Simulation summary

Within HSE06 on r²SCAN geometries, an O atom (bonded to 2 In and 1 Ga; 2.85 Å from the defect) at an O vacancy holding two H (charge +2; as one H on metal and a hydroxyl; the missing O was bonded to 2 Ga and 1 Zn; nearest metals Ga at 1.8 Å, Ga at 1.9 Å, Zn at 2.5 Å, Zn at 3.9 Å and Ga at 3.9 Å) in amorphous InGaZnO₄ (remark: such values missed their lab check; a learned potential made the glass) is found to have a quadrupole coupling C_Q of ¹⁷O of 4.99 MHz.